* SrTiO<sub>3</sub>(001) (tetragonal, SrO-terminated), starting from the bare surface, with 2.5 O per square nanometre exchanged for 2 F apiece, A = 1.21 nm² per surface cell: r2SCAN+rVV10 (remark: from a provisional projection) mean F-Sr ICOHP (added F bonded to 2 Sr) -1.27 eV, mean F-Sr bond order ICOBI (added F bonded to 2 Sr) 0.15